With rVV10, we obtain for Mo₂W₂Se₇Te in Cm, monoclinic (biaxial ε∥ = -0.75%, (100) plane) a strain energy of 1.528 meV atom⁻¹ and a ⟨σ∥⟩ (tension positive) of -1.476 GPa.
With PET-OMat-S (machine-learned potential), we obtain for Ti₃WO₈ in C2/m, monoclinic (biaxial ε∥ = -1%, (001) plane) a strain energy of 1.918 meV atom⁻¹ and a ⟨σ∥⟩ (tension positive) of -2.797 GPa.
Calculations on GaFe₂O₄ in Imma, orthorhombic (biaxial ε∥ = +1.2%, (001) plane) with MACE-MPA-0 (machine-learned potential) yield a strain energy of 1.290 meV atom⁻¹ and a ⟨σ∥⟩ (tension positive) of 1.496 GPa.
Calculations on SnSi₅C₆ in R3, rhombohedral (uniaxially strained by -0.75% along [1-100]) with GGA-PBE yield a strain energy of 0.879 meV atom⁻¹ and a σ (uniaxial, tension positive) of -3.108 GPa.
With CHGNet 0.3.0 (machine-learned potential), we obtain for GeSiO4 in P321 (-2.4% biaxial strain in the (0001) plane, other dimensions held) a strain energy of 5.156 meV atom⁻¹ and a ⟨σ∥⟩ (tension positive) of -1.672 GPa.
With PET-OMat-S (machine-learned potential), we obtain for Al₅InSb₆ in C222, orthorhombic (uniaxially strained by +1.2% along [100]) a strain energy of 0.649 meV atom⁻¹ and a σ (uniaxial, tension positive) of 0.572 GPa.
With PET-OMat-S (machine-learned potential), we obtain for MnBaPAs in I4/mmm, tetragonal (biaxial ε∥ = -1.6%, (110) plane) a strain energy of 4.823 meV atom⁻¹ and a ⟨σ∥⟩ (tension positive) of -2.274 GPa.
Calculations on SnGeSi₂O₈ in Pm, monoclinic (biaxial ε∥ = -2.25%, (100) plane) with GGA-PBEsol yield a strain energy of 13.04 meV atom⁻¹ and a ⟨σ∥⟩ (tension positive) of -9.655 GPa.